Computed values

Task: estimate the LAK result for Mg2Hg2Zn3CuS8 in Pm (remark: doubtful: it includes the strain energy of another functional's geometry).
Answer: ΔE_f -0.84 eV/atom

Q: What does PBEsol give for Sr₃TiPbO₇ in I4mm, No. 107?
A: The ΔE_f is -2.50 eV/atom.

Task: estimate the PBEsol result for TaP₂ (tantalum diphosphide) in P6/mmm, No. 191.
Answer: ΔE_f 0.14 eV/atom

Task: estimate the MACE-MPA-0 (machine-learned potential) result for MnNi₂Al₅ in I4/mmm, No. 139.
Answer: ΔE_f -0.41 eV/atom

Q: What does PET-OMat-S (machine-learned potential) give for Ga₂Te₃ (gallium sesquitelluride) in Fddd, No. 70?
A: The ΔE_f is -0.15 eV/atom.
In the lab, Ga2Te3 (F-43m) shows a formation enthalpy of -199 kJ/mol (298 K, calorimetry).

Q: What does r2SCAN give for Ni₄PtAl₅ in P4/mmm, No. 123?
A: The ΔE_f is -0.75 eV/atom.

Q: What does AM05 give for Hg₃Al₂Se₆ in R3, No. 146 (remark: doubtful: it includes the strain energy of another functional's geometry)?
A: The ΔE_f is -0.51 eV/atom.

Q: What does RPA@r2SCAN give for RhCoAl₂ in Fm3̄m, No. 225?
A: The ΔE_f is -0.78 eV/atom.

Q: What does AM05 give for CrSn₁₂ in Im3̄, No. 204?
A: The ΔE_f is 0.08 eV/atom.

Q: What does revTPSS give for Al₂BiSbO₈ in Immm, No. 71 (remark: doubtful: it includes the strain energy of another functional's geometry)?
A: The ΔE_f is -1.93 eV/atom.

Q: What does SevenNet-l3i5 (machine-learned potential) give for CaAgS2 in P4/mmm?
A: The ΔE_f is -0.99 eV/atom.

Q: What does PBEsol give for Ti₃Pd₂PtGe₂Si in Amm2, No. 38?
A: The ΔE_f is -0.84 eV/atom.

Q: What does HSE06 give for Na₂ZnBr₄ in Cmmm, No. 65 (remark: doubtful: it includes the strain energy of another functional's geometry)?
A: The ΔE_f is -1.43 eV/atom.

Task: estimate the PBEsol result for NaGeP in R3m.
Answer: ΔE_f -0.30 eV/atom

Q: What does PBEsol give for Ti₅MoRu₄ in P4/mmm, No. 123?
A: The ΔE_f is -0.62 eV/atom.

Q: What does RPA@r2SCAN give for HgF in F-43m?
A: The ΔE_f is -0.70 eV/atom.
Experiment gives Hg2F2 (I4/mmm) a formation enthalpy of -485 kJ/mol (298 K).

Q: What does rev-vdW-DF2 give for ZrSn₄S₄Se₆ in P3m1, No. 156?
A: The ΔE_f is -0.62 eV/atom.

Q: What does OFR2 give for ZrRhGa in P6̄m2, No. 187?
A: The ΔE_f is -0.75 eV/atom.

Q: What does SevenNet-0 (machine-learned potential) give for KCdPS₄ in I4̄, No. 82?
A: The ΔE_f is -0.63 eV/atom.

Q: What does r2SCAN+SOC give for TaRh₂Al₅ in Cm, No. 8 (remark: doubtful: it includes the strain energy of another functional's geometry)?
A: The ΔE_f is -0.52 eV/atom.

Task: estimate the PBEsol+D3(BJ) result for Al₈Sn in I4/mmm, No. 139.
Answer: ΔE_f 0.05 eV/atom

Q: What does PET-OMat-S (machine-learned potential) give for Hf₃Ni₄Ge₄ in Immm, No. 71?
A: The ΔE_f is -0.65 eV/atom.

Q: What does r2SCAN+rVV10 give for ScGeTe₄ in Cmc2₁, No. 36?
A: The ΔE_f is -0.57 eV/atom.

Q: What does r2SCAN+SOC give for Na₄Ba₂SrCaBi₄ in C2/m, No. 12 (remark: doubtful: it includes the strain energy of another functional's geometry)?
A: The ΔE_f is -0.86 eV/atom.